First-principles data

1. Mo(110) (clean), band of the symmetric Mo-N stretch of NH2 bonded to two Mo (2 modes per cell) at the reacting site after the step N2H4 → NH2* + NH2* (N2H4 dissociates at its N-N bond), 1.1 nm² cell: rev-vdW-DF2 (remark: such values missed their lab check in r2SCAN+rVV10; the product may have lower forms) harmonic wavenumber (intensity-weighted mean) 501 cm-1
2. monoclinic HfO2 [P21/c], S on O's site next to Sn on Hf's site, charge +1, spin 1/2, on the O site with 3 Hf at a mean 2.08 Å, about C1 symmetry, nucleus: Hf with 6 O at 2.06 to 2.18 Å and 1 S at 2.48 Å, 2.48 Å from the atom with the most spin: DD-PBE0 on HSE06 geometries (remark: this charge is never the stable one) net spin on the atom (in its Voronoi cell) -0.002 electrons
3. α-alumina [R-3c, rhombohedral], Ca–Cu complex (Ca_Al–Cu_i), charge +1, spin 1/2, about C1 symmetry, nucleus: O with 1 Cu at 1.91 Å and 4 Al at 1.91 to 2.10 Å, 1.91 Å from the atom with the most spin: r2SCAN on HSE06 geometries (remark: in a test radical the isotropic part was over 25% off the all-electron value) isotropic ¹⁷O hyperfine coupling a -40.1 MHz, axial ¹⁷O hyperfine coupling b (A∥ = a + 2b) -17.0 MHz
4. bare monoclinic ZrO2(001), ordered monolayer of the sulfonic acid C18H38O3S (R-SO3H → RSO3* + H*, R = octadecyl, H* on a surface anion), 2.48 molecules per nm², 2 per cell: optB88-vdW on rev-vdW-DF2 geometries (remark: this kind of calculation missed its lab check; such changes were mostly too negative; the surface may rebuild to a lower form; includes a rearrangement of the surface) change in work function on coating (the step in the vacuum level, with no band bending) -1.03 eV
5. Sb on Si's site with added H near the interface of nitrided SiO2 on the polar faces of 4H-SiC, 3.1 Å into the 4H-SiC from interface 1, the Si face, (0001), of 4H-SiC against nitrided SiO2: r²SCAN (remark: one site in one model; shallow levels aren't counted; its depth differs with its charge) stable charge with the Fermi level at the VBM of 4H-SiC 2 e, stable charge with the Fermi level at the CBM of 4H-SiC 0.00 e
6. zirconium disilicide [Cmcm, orthorhombic], vacancy-mediated migration of La, on Si's site, paired with a vacancy of Si, axes c < a < b: RPBE on r2SCAN geometries (remark: not checked against measurements) solute-vacancy binding energy (positive if they attract) 2.47 eV
7. 4H-silicon carbide, Ge-for-Si substitution complexed with a vanadium-for-Si substitution, 4H polytype, charge +1, on the Si site with 4 C at 1.89 to 1.90 Å and the Si site with 4 C at 1.88 to 1.89 Å, atom: V with 4 C at 1.92 Å, part of the defect: r2SCAN ΔSCF (remark: such values missed their lab check, which had only other elements) core-level V 2p binding-energy shift (relative to vanadium (V, which isn't a vacancy) on Si's site at charge +1) -0.01 eV, initial-state part of the V 2p shift (relative to vanadium (V, which isn't a vacancy) on Si's site at charge +1) 0.04 eV, final-state (screening) part of the V 2p shift (relative to vanadium (V, which isn't a vacancy) on Si's site at charge +1) -0.05 eV
8. carbon [Fd-3m, cubic], Mg–Si complex (Mg_C–Si_C), in its lowest form at each charge: r²SCAN lowest principal value of the elastic dipole (positive if it expands the crystal) (charge +1, Fermi level at the valence band top) 14.2 eV, middle principal value of the elastic dipole (positive if it expands the crystal) (charge +1, Fermi level at the valence band top) 58.2 eV, highest principal value of the elastic dipole (positive if it expands the crystal) (charge +1, Fermi level at the valence band top) 62.5 eV